Simulation summary

We ran vdW-DF2 on Mo<sub>4</sub>TaW<sub>2</sub> (space group I4mm) and found that its calculated band gap is 0.00 eV.